Calculated properties

## rock-salt cadmium telluride (Fm-3m, No. 225)
DFT (PBE) results
density of states within about 0.2 eV of the Fermi level: 0.435 states/eV per atom
mean Fermi velocity: 5.407 10⁵ m/s